DFT-HSE06 gives PbGeSi2O8 [#71] an E_f of -1.86 eV atom⁻¹.
DFT-r2SCAN predicts that HfGeSe4 [#88] has a cell parameter a of 6.266 Å, a c-axis lattice parameter of 13.95 Å, a density ρ of 6.874 g/cm3, an average nearest-neighbor distance of 2.479 Å, a distance from hafnium to the closest atom in its first coordination shell of 2.705 Å and a first-shell Hf bond distance (max.) of 2.897 Å.
DFT-PBEsol gives LiCrO2 [Cmcm] a net magnetic moment μ of 0.00 μB/atom.
LAK predicts that cesium silver bismuth bromide double perovskite (+1.5% equibiaxial strain in (001)) has a strain energy Es of 2.057 meV/atom and a mean in-plane stress (negative in compression) of 0.597 GPa.
AM05 predicts that Y2InC [#166] (remark: doubtful: the average over energy may be far from the value at the Fermi level itself, and can even change the other way) has a density of states within about 0.2 eV of the Fermi energy of 0.726 states/eV per atom.
SevenNet-l3i5 (machine-learned potential) gives CdSb2PbO6 [R3] (remark: without LO-TO splitting) a highest optical phonon frequency at Γ of 584 cm⁻¹.
DFT-PBEsol gives AgGaI4 [#82] a ΘD (elastic) of 99.85 K.
DFT-PBEsol gives Sn4SSe2Te [#99] a density ρ of 6.044 g/cm3, an average nearest-neighbor distance of 2.848 Å, a cell parameter a of 4.245 Å, a c-axis lattice parameter of 12.08 Å and a Sn-site bond distance averaged over the first neighbor shell of 2.994 Å.
DFT-r2SCAN gives SrW2Si2C [#123] an E_f of -0.25 eV atom⁻¹.
DFT-PBEsol gives IrAgCu6 [P4/mmm] an incompressibility of 179 GPa.
DFT-HSE06 gives chalcopyrite cadmium silicon arsenide (+1% equibiaxial strain in (100)) a c-axis lattice parameter of 11.07 Å, a density ρ of 4.974 g/cm3, an average nearest-neighbor distance of 2.444 Å, a distance from cadmium to the closest atom in its first coordination shell of 2.657 Å, a first-shell Cd bond distance (max.) of 2.660 Å and a strain perpendicular to the (100) plane of -0.971 %. In experiments on unstrained CdSiAs2 (chalcopyrite, I-42d), a = 5.884, c = 10.882 Å (298 K) and the density is 5.12 g/cm³ (298 K, X-ray).
DFT-r2SCAN predicts that Ga8As7Sb [#115] has an E_f of -0.41 eV atom⁻¹.